Computed values

free monolayer of h-BN, one impact of a neutral 15 eV Ar atom, incident along the normal, on a line that passes 0.71 Å from B at the top and 0.73 Å from N at the top, slab at 0 K, depths below the host's highest atom, negative above it
functional: r²SCAN molecular dynamics
remark: one trajectory, not a mean
slab kinetic energy at 95.3 fs: 6.35 eV
slab kinetic energy at 122.4 fs: 7.54 eV
slab kinetic energy at 164.3 fs: 8.02 eV

initially unpassivated aluminum (100) surface with bromine adsorbed to an areal density of 12.6 atoms/nm², removal of one surface atom as AlBr(g), 1.27 nm² slab cell
functional: rev-vdW-DF2//r²SCAN+rVV10
remark: not checked against measurements; a rebuilt layer, which a real surface needn't reach; an upper bound
ΔE_rem (minimum over sites found, any ligands supplied by the surface): 1.29 eV

a-InGaZnO (In:Ga:Zn = 5:1:3), Zn atom (neighbours O at 1.95, 1.95 and 2.03 Å; H at 1.63 Å; nearest metal Zn at 2.70 Å; 1.63 Å from the defect) at an O vacancy holding one H (charge +1; as H on metal; the missing O was bonded to 2 In and 2 Zn; nearest metals Zn at 1.9 Å, Zn at 2.0 Å, In at 2.2 Å, In at 2.4 Å and Ga at 3.3 Å)
functional: LAK ΔSCF on r²SCAN geometries
remark: not checked against measurements; a learned potential made the glass; without the cell's charged background, about 0.2 eV higher per unit of positive charge
ΔE_B(Zn 2p) with respect to the pristine-film Zn average: 0.54 eV

cubic diamond (C), Mg on a lattice site adjacent to N on a lattice site (MgC–NC), charge -1, atom: C with 3 C at 1.48 Å and 1 Mg at 1.83 Å, 1.8 Å from the defect
functional: HSE06 ΔSCF on r²SCAN geometries
remark: such values missed their lab check; one k-point can split like atoms by about 0.3 eV
C 1s BE shift vs. pristine crystal: -4.06 eV

nitrogen substituting for oxygen near the interface of amorphous Al2O3 on amorphous InGaZnO4, distance to interface 2 = 6.6 Å, in a-InGaZnO4, nearest neighbors 2 × Ga, 1 × In, 1 × Zn
functional: DFT-HSE06
remark: one site in one model; includes a wider rearrangement of the stack; not converged with the cell's size; an unsure charge correction; its depth differs with its charge; this method missed its lab check
Hubbard U of the defect level, U_eff, with q = +3 as the middle charge state: -0.47 eV
Hubbard U of the defect level, U_eff, with q = +2 as the middle charge state: -0.34 eV
Hubbard U of the defect level, U_eff, with q = +1 as the middle charge state: -0.06 eV

monoclinic Ga2O3, substitutional S impurity at the O site adjacent to a substitutional Zn impurity at the Ga site (SO–ZnGa), energetically preferred configuration in each charge state
functional: DFT-HSE06
remark: its two charges lie on unlike sites or axes; not checked against measurements
CTL (+3/+1) referenced to the valence band edge, cell volume changed hydrostatically by -1.5%: 1.673 eV
CTL (+3/+1) referenced to the valence band edge, cell volume changed hydrostatically by +1.5%: 1.803 eV
CTL (+3/+1) referenced to the valence band edge, -2% in-plane biaxial strain on (001): 1.781 eV
CTL (+3/+1) referenced to the valence band edge, +2% in-plane biaxial strain on (001): 1.637 eV
ε(+3/+1) − E_VBM under [100] uniaxial stress at -1% strain: 1.766 eV
ε(+3/+1) − E_VBM under [100] uniaxial stress at +1% strain: 1.706 eV

rutile SnO2 in P4_2/mnm, substitutional In impurity at the Sn site (InSn), q = +1, S = 1, near-C2v point group
functional: r²SCAN on HSE06 geometries
N↑ − N↓ summed over all In atoms: -0.01 electrons
N↑ − N↓ summed over all O atoms: 2.06 electrons
N↑ − N↓ summed over all Sn atoms: -0.05 electrons

c-Si, In on a lattice site adjacent to Pt on a lattice site (InSi–PtSi), charge 0, spin 1/2, about Cs symmetry, nucleus: Si with 4 Si at 2.35 to 2.36 Å, 3.76 Å from the atom with the most spin, mean of 2 alike
functional: DFT-HSE06
remark: the isotropic part lacks core polarization
weakest principal silicon-29 hyperfine coupling: -14.3 MHz
²⁹Si hyperfine parameter A_2 (principal values ordered by magnitude): -14.8 MHz
largest-magnitude principal value of the ²⁹Si hyperfine tensor: -25.8 MHz